- cation-codoped polar orthorhombic HfO2 containing Al (6.25% of cation sites) and V (6.25% of cation sites), no applied stress, one quasirandom Hf28Al2V2O64 supercell, single-domain homogeneous reversal, Pbcm-mediated, O crossing from one side of the cation planes to the other: r²SCAN+rVV10 (remark: this method missed its lab check; real films switch at far lower fields) intrinsic Ec from the steepest slope of the path (forward) 12.3 MV/cm, theoretical intrinsic coercivity from the steepest slope of the polarization-reversal path, backward 13.4 MV/cm
- Hf0.5Zr0.5O2:Sr (Pca2₁, 6.25% cation-site substitution, 3.12% of O sites vacant for charge balance), (001) epitaxial film, biaxial strain of +2%, alloy modelled by one Hf15Zr15Sr2O62 SQS, spatially uniform switching by oxygen transit through the metal planes, via Pbcm: DFT (LDA) (remark: the same calculation in r2SCAN+rVV10 missed its lab check; real films switch at far lower fields) intrinsic Ec from the steepest slope of the path (forward) 16.8 MV/cm, theoretical intrinsic coercivity from the steepest slope of the polarization-reversal path, backward 16.9 MV/cm